Simulation summary

1. atomic O adsorbed on bare CoSi2(111), ending in a Si-Co-Si trilayer, adsorbate surface density 0.91 × 10¹⁸ m⁻²: rev-vdW-DF2 (remark: a bond of the surface opens) shortest bond from adsorbate O to surface Si 1.73 Å
2. acetylacetone (enol) adsorbed on bare NiSi(010), in the setting Pnma, whose b is the shortest axis, coverage 0.89 per nm², intact: vdW-DF2 (remark: the thin slab distorts; the surface is metastable, as it has a lower form) shortest bond from adsorbate O to surface Si 1.81 Å